Calculated properties

With transition-state theory on r2SCAN+rVV10, we obtain for a single Ar atom on freestanding pristine hexagonal 2L-SiO2 (remark: not checked against measurements; rough, by a factor of ten or more; no tunnelling) a log₁₀ of the per-pore translocation rate in s⁻¹ from gas at 25 °C and 1 bar of -12.5, a base-10 logarithm of the per-pore translocation prefactor in s⁻¹ from the gas phase at 1 bar and 25 °C of 5.6, a log₁₀ of the per-pore translocation rate in s⁻¹ from gas at 400 °C and 1 bar of -2.2 and a base-10 logarithm of the per-pore translocation prefactor in s⁻¹ from the gas phase at 1 bar and 400 °C of 5.8.